Computed values

formula, case, functional, remark, result
interstitial H near the interface of h-BN on monolayer MoS2, "3.6 Å into the h-BN from interface 2, bonded to 1 N at charge +1, bonded to 2 B at charge -1", TASK, one site in one model; a metastable level in HSE06; not converged with the cell's size; the same calculation in HSE06 missed its lab check, transition level above valence band of monolayer MoS2 (0/-1) 1.51 eV
an S vacancy near the interface of amorphous SiO2 on monolayer MoS2, "1.5 Å into the monolayer MoS2 from interface 2, at a site bonded to 3 Mo", TASK, one site in one model; one charge is only metastable; the defect moves or rebonds away from this site; not converged with the cell's size; the same calculation in HSE06 missed its lab check, transition level above valence band of monolayer MoS2 (+1/0) -0.03 eV